First-principles data

DFT (PBEsol) predicts that the step along [010] on the (100) surface of W (tungsten) [Im-3m] (no reconstruction, monolayer-high, from the (301) vicinal surface with 4.7 Å wide terraces) (remark: such dipoles came out smaller than the few measured ones) has an electric dipole moment of one repeat length of step (positive for work function change ΔΦ < 0) of 0.020 D.
r2SCAN on HSE06 geometries gives a Mn-for-B substitution in c-boron nitride (charge +1, spin 1/2, about D2d symmetry, nucleus: B with 4 N at 1.56 to 1.57 Å, 3.62 Å from the atom with the most spin, mean of 4 alike) (remark: in a test radical the isotropic part was over 25% off the all-electron value) an isotropic hyperfine parameter a for ¹¹B of 0.16 MHz and a dipolar hyperfine coupling T of ¹¹B (A∥ = a_iso + 2T) of 0.57 MHz.
LAK on r2SCAN geometries gives an O atom (bonded to 3 In and 1 Ga; to 2 In and 1 Ga without the defect; 2.41 Å from the defect) at an O vacancy (charge +2; the missing O was bonded to 2 In and 2 Ga; nearest metals In at 1.8 Å, Ga at 2.1 Å, In at 2.2 Å, Ga at 2.6 Å and Ga at 3.4 Å) in amorphous In-Ga oxide (In:Ga = 2:1) (remark: such values missed their lab check; a learned potential made the glass; includes a lasting rearrangement of the glass) a ¹⁷O C_Q of 3.90 MHz.
DFT (r2SCAN) predicts that GeTe [R3m] (polar rhombohedral structure, in compression along [10-10], other stresses relaxed) has an elastic modulus E in the small-strain limit of 65 GPa.
rev-vdW-DF2 predicts that the dissociation of SiHCl3* into SiCl3* and H* on the Si-terminated (112) surface of tetragonal MoSi2 precovered with 16.9 Si/nm² (simulation cell of 1.24 nm² in the surface plane) (remark: this method missed its lab check on clean surfaces' barriers; the layer has a lower arrangement that the search missed; the surface itself rearranges; counts from the reactant's rearranged layer) has a transition-state energy relative to the gas-phase reactant of -0.09 eV and a difference in gas-referenced transition-state energy between the covered and clean surfaces (covered − clean) of -0.19 eV.
PBE0-D4//rev-vdW-DF2 predicts that solid Ga(C19H36N3)Cl2 (C19H36N3 has SMILES CC(C)N(C(=NC1CCCCC1)[N-]C1CCCCC1)C(C)C) (molecular crystal, SG C2/c, 2 f.u./primitive cell, hypothetical packing modeled on the Al analog) (remark: the same calculation in rev-vdW-DF2 missed its lab check on differences between like compounds) has a sublimation energy excluding zero-point and thermal contributions of 138.3 kJ/mol, a Δ_subH at 298 K (approximated by static Δ_subE − 2RT) of 133.3 kJ/mol and a change in D4 dispersion energy on sublimation (static, gas minus crystal) of 136.5 kJ/mol.
DFT (r2SCAN) predicts that a single interstitial Mo atom in a-Hf2Si2O5N2 (charge state +3, EF at midgap, averaged over the lowest-energy site of each cell) (remark: not checked against measurements; a learned potential made the glass) has a solution energy relative to bulk Mo of 2.32 eV and an incorporation energy relative to an isolated Mo atom of -3.29 eV.
DFT (r2SCAN) predicts that an O atom (bonded to 3 Ga; 3.39 Å from the defect) at interstitial H (charge +1; as a hydroxyl; nearest metals Ga at 2.3 Å, Ga at 2.5 Å, In at 2.8 Å, Ga at 2.8 Å and In at 3.3 Å) in a-InGaO (In:Ga = 1:5) (remark: not checked against measurements; a learned potential made the glass; includes a lasting rearrangement of the glass; without the cell's charged background, about 0.2 eV higher per unit of positive charge; with the core hole its sign may differ) has an initial-state O 1s core-level binding energy shift relative to the O average in the defect-free film of -0.08 eV and an initial-state ΔBE(O 1s) vs. the same atom without the defect of -0.15 eV.
hybrid DFT (HSE06) gives a Ba–Ta defect pair (Ba(Hf)–Ta(Hf)) in baddeleyite-type hafnia (M_tot = 1 μ_B at q = 0, M_tot = 0 μ_B at q = -1, metastable state at q = -1) (remark: one charge is never the lowest (negative U); the host also self-traps holes; from an extrapolated curve; such barriers missed their lab check, and real ones can be far lower) a classical barrier to hole trapping by the defect in charge state -1, from configuration-coordinate curves of 0.01 eV.
rev-vdW-DF2//r2SCAN+rVV10 predicts that the etch step (*Si)2(*SiCl)SiCl + CF3(g) → (*Si)(*SiCl)SiCl(CF3) + *Si• (CF3• breaking the Si-Si back bond) on chlorine-passivated Si(100)-2×1 surface with one chlorine atom on each dimer atom (periodic slab with a lateral area of 1.18 nm²) (remark: r2SCAN+rVV10 missed its lab check on barriers; a higher saddle may lie on the way; a lower path may exist; semilocal DFT tends to lower or remove radicals' barriers) has an intrinsic activation barrier (referenced to the adsorbed reactants) of 0.80 eV, a transition-state energy minus the sum of the isolated reactant energies of 0.68 eV, a ΔE‡_rev of 0.90 eV and an effective barrier (largest energy rise from an earlier to a later state along the pathway) of 0.80 eV.
rev-vdW-DF2 predicts that the band of the C-C stretch of CH3 bonded to C (2 modes per cell) at the reacting site after the step ZnEt2 → ZnEt* + Et* on Ru(0001) (clean) (lateral cell size 1.0 nm²) (remark: such values missed their lab check in r2SCAN+rVV10; the product may have lower forms) has an intensity-weighted average harmonic wavenumber of 973 1/cm.
PBEsol on rescaled r2SCAN geometries predicts that a single Cl atom inserted into amorphous Ta4N5 (averaged over supercells, no ZPE correction) (remark: not checked against measurements; a most stable site has a host atom moved to another place, and a lower one may have been missed; an unconverged hop may be higher; leaves out a cell with no converged saddle; for H in metallic glasses such barriers are mostly above the measured ones; a learned potential made the glass) has an energy barrier to diffusion E_diff of 3.95 eV.
r2SCAN+rVV10 gives asymmetric-dimer Si0.5Ge0.5(100)-p(2×2) dosed from the pristine state to 9.8 adsorbed Cl per nm² (lateral cell area of 1.23 nm²) (remark: a rebuilt layer, which a real surface needn't reach; from a provisional projection; one random arrangement of the alloy) an initial average ICOHP of the back bonds to germanium and silicon left intact by the modification, for surface silicon that binds 1 of the introduced chlorine atoms of -5.51 eV and a post-modification mean ICOHP of intact back-bonds to Ge and Si at surface Si sites with 1 added Cl of -5.18 eV.
optB88-vdW//rev-vdW-DF2 gives the reaction Co(acac)3* → Co(CH3C(O)CHC(CH2)O)(acac)2* + H* on Si-terminated CoSi2(111) precovered with 6.1 H per nm² (1.49 nm² cell, acac: acetylacetonate) (remark: the same calculation in rev-vdW-DF2 missed its lab check on clean surfaces' barriers; any barrier to entering the layer is left out) a transition-state energy relative to the gas-phase reactant of -0.02 eV.
DFT (r2SCAN) predicts that a C–Zr defect pair (C(O)–Zr(Al)) in α-aluminum oxide (net charge -1 e) has a Bader charge of one O atom 3.1 Å from the defect center (higher value of the 2 types at that distance) of -1.62 e, a Bader charge on a single O atom at 3.2 Å from the defect centre of -1.68 e, a Bader charge on a single O atom at 3.3 Å from the defect centre of -1.68 e, a Bader charge on a single O atom at 3.6 Å from the defect centre of -1.68 e and a Bader charge on a single O atom at 3.8 Å from the defect centre of -1.68 e.
r2SCAN+rVV10 predicts that the removal of one surface atom as GeBr2(g) on partially Br-substituted Ge(100)-(2×1):H (one H per dimer atom, 6.3 H nm⁻² exchanged for Br) (lateral cell area of 1.28 nm²) (remark: not checked against measurements; an upper bound) has a removal energy at the easiest site found, with any ligands taken from the surface of 3.82 eV.